Computed values

* aqueous cleavage of the Ge-H bond of Ge(GeH3)3-H (a cluster model of germanium) by F⁻ with NH4⁺, 3 additional explicit water molecules, 1 M preassociated etchant, direct pathway without adduct formation: ωB97M-V/SMD//B3LYP-D4 (remark: this method missed its lab check; ωB97M-V's barriers for Ge and SiGe are far above those from measured etch rates) gas-phase electronic energy component of the Gibbs free energy of activation at 25 °C 104.5 kJ/mol, continuum solvation component of the Gibbs free energy barrier at 25 °C 0.2 kJ/mol, ΔZPE‡ at 25 °C -5.9 kJ/mol, thermal enthalpy component of the free energy barrier at 25 °C 3.6 kJ/mol, entropic contribution (−TΔS‡) to the Gibbs free energy of activation at 25 °C 47.6 kJ/mol
* S_O near the a-HfO2/monolayer MoS2 interface, interface 2, depth 1.4 Å into a-HfO2, 3 hafnium neighbors: r²SCAN+rVV10 (remark: one site in one model; a metastable level in HSE06; the glass itself may hold the carrier; includes a wider rearrangement of the stack; the same calculation in HSE06 missed its lab check) (+1/0) charge transition level above the VBM of monolayer MoS2 0.48 eV
* tetragonal (P42/nmc) ZrO2 with Al on 12.5% of the cation sites and compensating vacancies on 3.12% of the O sites, clamped to the polar phase's (001) plane at +2% biaxial strain, in its own lowest orientation, one quasi-random Zr28Al4O62 cell: r²SCAN+rVV10 (remark: this method missed its lab check; the tetragonal cell is distorted, and is tetragonal only on average) energy relative to the monoclinic film 23.0 meV per formula unit
* alpha-aluminium oxide, interstitial copper atom next to a lanthanum atom occupying an aluminum lattice site (Cu(i)–La(Al)), charge +3, spin 1, about C1 symmetry, nucleus: Cu with 6 O at 1.87 to 1.93 Å and 1 Al at 2.27 Å, part of the defect and with the most spin: r²SCAN on HSE06 geometries (remark: not checked against measurements) C_Q(⁶³Cu) 12.6 MHz
* monoclinic hafnium dioxide [P21/c, #14], silicon atom occupying a hafnium lattice site next to a carbon atom occupying an oxygen lattice site (Si(Hf)–C(O)), O sublattice position coordinated by 3 Hf atoms, mean separation 2.08 Å, total spin magnetization 1 μB (charge state +3), 0 μB (charge state +2): HSE06 hybrid DFT (remark: it has rearranged away from the named sites; the host also self-traps holes; such values missed their lab check) free-to-bound emission linewidth at 0 K (hole capture in charge state +2) 0.61 eV
* amorphous In-Zn oxide (In:Zn = 5:1), O atom (bonded to 3 In and 1 Zn; 2.61 Å from the defect) at an O vacancy (charge +2; the missing O was bonded to 2 In and 1 Zn; nearest metals Zn at 2.1 Å, In at 2.5 Å, In at 2.5 Å, Zn at 2.6 Å and In at 3.4 Å): HSE06 on r²SCAN geometries (remark: such values missed their lab check; a learned potential made the glass) C_Q(¹⁷O) 2.05 MHz
* (101) surface of α-cristobalite SiO2 with 4.9 Q³ silanols/nm², band of the rock of CH3 bonded to N (the 2nd highest in wavenumber of 3 such; 2 modes per cell) at the reacting site after the step O-SiMe3* + ZrCp(NMe2)3 → O-Zr(C5H5)(NMe2)2* + SiMe3(NMe2) (earlier: SiMe3(NMe2) binds at O-H and loses NMe2 as HNMe2), 1.6 nm² surface cell: r²SCAN+rVV10 (remark: such values missed their lab check in r2SCAN+rVV10; the product may have lower forms) harmonic freq. (intensity-weighted avg.) 1157 1/cm, harmonic wavenumber after deuteration (H → D) 933 1/cm
* I-exchanged Si(110):H (one H per top Si atom) with 2.4 H per nm² converted to I, 1.25 nm² supercell: r²SCAN+rVV10 (remark: from a provisional projection) back-bond strength as mean ICOHP before modification, Si–Si bonds that stay intact at surface Si bonding to 1 added I -5.56 eV, mean ICOHP of the intact Si–Si back bonds after modification, for surface Si bonded to 1 added I -5.54 eV
* Ta replacing W at the (114)[1-10] STGB in C11b WSi2, areal solute density 1/0.82 nm⁻²: RPBE (remark: not checked against measurements) minimum segregation energy over all sites, relative to a substitutional site in bulk WSi2 (negative if bound) -0.31 eV
* h-BN [P63/mmc], Al on B's site, net spin 1 μB at charge -1 and 0 μB at charge -2: r2SCAN meta-GGA (remark: one charge is never the lowest (negative U); such energies were too low in their lab check) vertical photoionisation energy for electron release from charge state -2 1.21 eV, E_em for hole capture at q = -2 (vertical, if radiative) 3.57 eV
* (110) surface of germanium with every outermost atom terminated by a single hydrogen atom, etch step (*Ge)(*GeH)2GeF + H2O(g) → (*GeH)2GeF(OH) + *GeH (H2O breaking the Ge-Ge back bond), cell area 1.36 nm²: r²SCAN+rVV10 (remark: this method missed its lab check on barriers) energy barrier from the adsorbed reactants to the transition state 1.41 eV, E(TS) − E(separated reactants) 1.10 eV, E_a,rev 0.82 eV
* Ti2CN [I41/amd, #141], diffusion of interstitial boron: PBEsol on rescaled r²SCAN geometries (remark: not checked against measurements) migration barrier for 3D diffusion without ZPE correction 1.40 eV, 3D diffusion barrier with r2SCAN zero-point correction 1.38 eV
* cubic yttrium(III) oxide, oxygen vacancy next to a nitrogen atom occupying an oxygen lattice site (V(O)–N(O)), charge 0, spin 1/2, about C1 symmetry, nucleus: O with 4 Y at 2.18 to 2.35 Å, 6.21 Å from the atom with the most spin: DD-PBE0 on HSE06 geometries ¹⁷O Fermi contact term -9.17 MHz, anisotropic part b of the ¹⁷O hyperfine interaction (A∥ = a_iso + 2b) -1.39 MHz, ¹⁷O C_Q -0.79 MHz, Voronoi spin population of the atom 0.010 electrons
* an O vacancy near the interface of Al2O3 on As-terminated In0.5Ga0.5As(001), 5.2 Å into the amorphous Al2O3 from interface 2, the lower As-terminated (001) face of In0.5Ga0.5As against Al2O3, at a site bonded to 3 Al: r2SCAN meta-GGA (remark: one site in one model; shallow levels aren't counted) charge state stable throughout the band gap of In0.5Ga0.5As 0.00 e
* ordered Hf0.5Zr0.5O2 [Pc, #7], interstitial hydrogen atom next to a silicon atom occupying a hafnium lattice site (H(i)–Si(Hf)), polar orthorhombic phase, Hf and Zr in alternate (001) planes, charge 0, spin 1/2, about C1 symmetry, nucleus: O with 1 H at 1.00 Å, 2 Zr at 2.17 to 2.29 Å and 1 Hf at 2.22 Å, 2.81 Å from the atom with the most spin: HSE06 hybrid DFT (remark: this charge is never the stable one) ¹⁷O Fermi contact term -65.1 MHz, anisotropic part b of the ¹⁷O hyperfine interaction (A∥ = a_iso + 2b) -15.3 MHz, ¹⁷O C_Q -5.46 MHz, asymmetry parameter η 0.25, Voronoi spin population of the atom 0.085 electrons, N_s↑ − N_s↓ in the atom's PAW sphere 0.008 electrons
* single Zn adatom on TiN(111) with 1 ML of O occupying the sites of the next N layer: r²SCAN+rVV10 (remark: an idealized termination) shortest adatom–O bond length at the saddle point of the hop with the lowest activation energy 3.24 angstrom, vertical distance above the clean surface's outermost atom at the saddle of the minimum-barrier hop 2.78 angstrom, Bader charge at the saddle point of the lowest-barrier hop 0.08 e, adatom local spin magnetic moment, magnitude, by Hirshfeld analysis at the saddle of the minimum-barrier hop 0.00 μB
* the reaction SiH4* → SiH3* + H* on Ni/Si-terminated NiSi(111) precovered with 0.6 iPr-dad per nm², 1.54 nm² cell, iPr-dad: 1,4-diisopropyl-1,4-diazabutadiene: RPBE//rev-vdW-DF2 (remark: the reactant is unbound in this method, so this means little) transition-state energy relative to the adsorbed reactant 0.31 eV
* fluorinated monoclinic ZrO2(-111), with 18.0 F per nm², band of the Zr-F stretch of F bonded to two Zr (mixed with the antisymmetric Zr-F stretch of F bonded to three Zr; the higher in wavenumber of 2 such; 8 modes per cell), 1.3 nm² cell: r²SCAN+rVV10 (remark: such values missed their lab check in r2SCAN+rVV10; less sure, as it couples to atoms that were held) harmonic freq. (intensity-weighted avg.) 538 1/cm
* TiRu [Pm-3m, #221], chromium diffusion via vacancies, Ti-site substitutional–vacancy pair, vacancy also on the Ti site: r2SCAN meta-GGA (remark: not checked against measurements; an upper bound; activation energies built on it missed their lab check) activation energy for migration in three dimensions 2.67 eV, highest saddle-point energy for solute jumps, relative to the most stable solute–vacancy pair 2.55 eV
* Mo-site V in amorphous MoN, site-averaged: r2SCAN meta-GGA (remark: not checked against measurements; a learned potential made the glass; sites were chosen for an easy hop of the host's atom) migration barrier into a neighboring Mo vacancy 0.96 eV
* K on Ti's site in amorphous Ti42Si8N50, mean over sites: r2SCAN meta-GGA (remark: not checked against measurements; a learned potential made the glass) E_sub (vs. bulk K and bulk Ti) 3.20 eV
* YAl3 [P63/mmc, #194], 0.2 at.% Al-rich: r²SCAN + transition-state theory with r²SCAN vibrations (remark: this method missed its lab check on diffusion in compounds; a lower path may exist) log10 D_c of whole formula units (D_c in cm²/s, net transport along c, not tracer) at 300 °C -32.4, log10 D_c of whole formula units (D_c in cm²/s, net transport along c, not tracer) at 400 °C -27.7, frequency factor D_0 for net mass transport of complete formula units along [001], not tracer diffusion 0.09 cm²/s
* dissociation step *CF2C(O)O → *CF2 + *CO2 on the (100) facet of Rh: RPBE//rev-vdW-DF2 (remark: not checked against measurements) reaction energy with each species adsorbed separately -0.37 eV
* bare GeO2(110) in the rutile structure, ordered monolayer of the sulfonic acid C12H26O3S (R-SO3H → RSO3* + H*, R = dodecyl, H* on a surface anion), molecules packed at 2.8 per nm², 1 to a cell: rev-vdW-DF2 (remark: sensitive to the slab's thickness) total number of gauche linkages in the tails 0 per cell, ⟨N_bonds⟩ (molecule–surface) 2 per molecule, mean bonding distance between oxygen in the molecule and germanium in the surface 2.03 angstrom